HSE06 gives a (110)-oriented surface of Au5Cu3 in P4/mmm (8.0-Å-thick slab) a calculated Eg of 0.00 eV.
HSE06 gives a (100) slab of MgScHf (t ≈ 8 Å, outermost Mg atoms replaced with Ag) a calculated Eg of 0.00 eV.
r²SCAN gives a (010)-oriented surface of CsMgTlTe2 in C2/m (4.7-Å-thick slab) a calculated Eg of 2.54 eV.
r²SCAN gives a (100)-oriented surface of CeZn2Al2 in I4/mmm (4.2-Å-thick slab) a calculated Eg of 0.00 eV.
HSE06@PBE gives ordered MgSi0.5Ge0.5O3 in Cm a calculated Eg of 2.46 eV.
r²SCAN predicts that TiMnGaC in P63mc has a calculated Eg of 0.00 eV.
PBEsol predicts that ZrV4Ru5 in P4/mmm has a calculated Eg of 0.00 eV.
HSE12s predicts that a (100)-oriented surface of ordered W0.75Mo0.25 in I4/mmm (11.1-Å-thick slab) has a calculated Eg of 0.00 eV.
N12-SX gives the (101) surface of CdO in I4/mcm (8.0 Å film) a calculated Eg of 1.83 eV. When bulk CdO (phase not stated) is measured, the band gap is 0.84 eV (indirect).
HSE06 gives a (100)-oriented surface of ordered GeS0.5Te0.5 in P21/m (5.8-Å-thick slab) (remark: doubtful: the cell's symmetry or starting geometry may have kept it from a lower structure) a calculated Eg of 1.35 eV.
r²SCAN gives a (001)-oriented surface of VP4 in C2/c (8.1-Å-thick slab) a calculated Eg of 0.00 eV.
HSE06 gives ScGeSbTe4 in Cm a calculated Eg of 0.77 eV.